ZrS2 (space group P21/c)
functional: DFT (PBEsol)
average volume per atom: 19.9 Å³ per atom

vanadium ditelluride, isolated sheet, cell parameters taken from CrTe₂
functional: RPBE
net spin moment: 0.00 μB per atom

monoclinic Cr₅Fe₂Na₅O₁₂ (space group C2)
functional: PBE+U
maximum atom-resolved spin moment: 3.720 Bohr magnetons

trigonal ZnCdMgO₃ (space group P3m1)
functional: GLLB-SC
electron effective mass m*: 0.26 m_0

orthorhombic VBaO₂S (space group Pmm2), uniaxial [010] strain of +1.5%
functional: rev-vdW-DF2
net spin moment: 0.17 μB per atom

tetragonal Hg₈PdV₃ (space group P4/mmm)
functional: DFT (PBEsol)
remark: doubtful: the average over energy may be far from the value at the Fermi level itself, and can even change the other way
electronic density of states near the Fermi level (within about 0.4 eV): 0.756 states/eV per atom

orthorhombic barium titanium oxide, (001) in-plane biaxial strain of +2.4%
functional: DFT-LDA
longest center-to-vertex distance in the Ti coordination polyhedron: 2.120 Å
strain along the (001) plane normal: -1.155 %

1T-titanium diselenide (space group P3̄m1), (0001) plane strained biaxially by -3.6%, remaining dimensions unchanged
functional: LDA+SOC
electronic density of states near the Fermi level (within about 0.2 eV): 0.350 states/eV per atom
average Fermi velocity: 4.953 10⁵ m/s

MgCu2 (space group P6/mmm)
functional: DFT (PBE)
remark: doubtful
electronic density of states near the Fermi level (within about 0.2 eV): 0.390 states/eV per atom
average Fermi velocity: 8.740 10⁵ m/s

AgGaSeTe (space group Cc), +1.2% biaxial strain in the (001) plane
functional: HSE06@PBE
calculated minimum direct energy gap: 1.115 eV

orthorhombic CrLa₄LiO₈ (space group Cmmm)
functional: PBE+U
maximum atom-resolved spin moment: 2.830 Bohr magnetons

orthorhombic AgIrMoTi (space group Pmm2)
functional: PET-OMat-S (machine-learned potential)
average volume per atom: 15.7 Å³ per atom

Mo6AlGe (space group Pm-3)
functional: PET-MAD-S 1.6 (machine-learned potential)
bulk elastic modulus: 188 GPa

PtCu6 (space group R-3m), -3% biaxial strain in the (0001) plane
functional: optB88-vdW
electronic density of states near the Fermi level (within about 0.2 eV): 0.306 states/eV per atom

Cs2IBr (space group P4/mmm)
functional: r²SCAN+D4
calculated minimum direct energy gap: 4.573 eV

MgCdSn2O4 (space group P3m1), on the lattice of MgCdZn2O4
functional: DFT (PBEsol)
remark: doubtful
electronic density of states near the Fermi level (within about 0.4 eV): 0.141 states/eV per atom

orthorhombic ordered TiGa₀.₅Al₀.₅ (space group Cmmm)
functional: PET-OMat-S (machine-learned potential)
E_f: -0.44 eV/atom

tetragonal Al₄AgNi₂Ru (space group P4/mmm)
functional: PET-OMat-S (machine-learned potential)
remark: without LO-TO splitting
highest phonon wavenumber at q = 0 (without LO–TO splitting): 339 cm⁻¹

tetragonal TiZrSr₂O₆ (space group P4/mmm)
functional: TPSS
remark: doubtful
hole effective mass (harmonic mean over directions): 1.385 m_0

trigonal MgSr₂BaSi₂O₈ (space group P3̄m1)
functional: r2SCAN meta-GGA
average volume per atom: 13.1 Å³ per atom

InGa2PBi2 (space group I-4m2)
functional: DFT (PBEsol)
average volume per atom: 29.2 Å³ per atom

Cu2ClI (space group R-3m)
functional: DFT (PBEsol)
remark: doubtful
electronic density of states near the Fermi level (within about 0.2 eV): 0.098 states/eV per atom

cubic RbCdF3 (space group Pm-3m)
functional: GW (G₀W₀@PBE)
calculated minimum direct energy gap: 7.913 eV

B2 AuTi (space group Pm3̄m)
functional: RPBE
calculated band gap E_g: 0.00 eV